DFT results

According to PET-MAD-S 1.6 (machine-learned potential), zinc-blende hafnium(III) nitride (biaxially strained by +2% in the (110) plane, cell otherwise fixed) has an energy relative to the unstrained structure of 15.43 meV per atom and a mean in-plane stress σ_∥ (positive = tensile) of 8.042 GPa.

At the r²SCAN+D3(BJ) level, Sb2SeTe2 [R3m] (+2% uniaxial strain along [11-20], other dimensions held) shows an energy relative to the unstrained structure of 2.889 meV per atom and an axial stress under uniaxial loading (tensile positive) of 1.513 GPa.

At the r²SCAN level, GeSi3 [P-4m2] (+3.6% equibiaxial strain in (100)) shows an energy relative to the unstrained structure of 33.73 meV per atom and a mean in-plane stress σ_∥ (positive = tensile) of 6.873 GPa.

At the PET-OMat-S (machine-learned potential) level, Si7C6Ge [Imm2] (-0.8% uniaxial strain along [001]) shows an energy relative to the unstrained structure of 0.652 meV per atom and an axial stress under uniaxial loading (tensile positive) of -2.144 GPa.

According to PET-OMAD-S (machine-learned potential), cubic perovskite barium metatitanate (+3% [111] uniaxial strain, lateral dimensions fixed) has an energy relative to the unstrained structure of 11.17 meV per atom and an axial stress under uniaxial loading (tensile positive) of 9.219 GPa.

At the PET-MAD-S 1.6+D3(BJ) (machine-learned potential) level, a 2D form of GaIn3Se4 (biaxial strain ε_∥ = +1%) shows an energy relative to the unstrained structure of 1.584 meV per atom and a mean in-plane stress (σ_xx + σ_yy)/2 (negative in compression) of 0.735 N/m.

At the GGA-PBE level, Cd3In2GeO8 [Cm] (+2.25% biaxial strain in the (001) plane) shows an energy relative to the unstrained structure of 4.934 meV per atom and a mean in-plane stress σ_∥ (positive = tensile) of 2.292 GPa.

According to PET-OMat-S (machine-learned potential), GaInAs2 [R-3m] (+0.8% equibiaxial strain in (0001)) has an energy relative to the unstrained structure of 0.481 meV per atom and a mean in-plane stress σ_∥ (positive = tensile) of 0.516 GPa.

At the GGA-PBEsol level, PtCo3Fe2 [Cmmm] (+1.6% equibiaxial strain in (100)) (remark: doubtful) shows an energy relative to the unstrained structure of 7.762 meV per atom.

At the PET-OMat-S (machine-learned potential) level, LaYO3 (lanthanum yttriate) [P3m1] (biaxially strained by -3.6% in the (0001) plane, cell otherwise fixed) shows an energy relative to the unstrained structure of 45.32 meV per atom and a mean in-plane stress σ_∥ (positive = tensile) of -14.37 GPa.

According to MACE-MPA-0+D3(BJ) (machine-learned potential), Ga2In4P3Sb3 [Cm] (biaxially strained by +1.6% in the (001) plane, cell otherwise fixed) has an energy relative to the unstrained structure of 5.393 meV per atom and a mean in-plane stress σ_∥ (positive = tensile) of 1.878 GPa.

At the PET-OMat-S (machine-learned potential) level, Cr3NbTa4C4 [Pm] (+1.8% [001]/[010] shear strain) shows an energy relative to the unstrained structure of 1.849 meV per atom and a shearing stress (τ) of 2.586 GPa.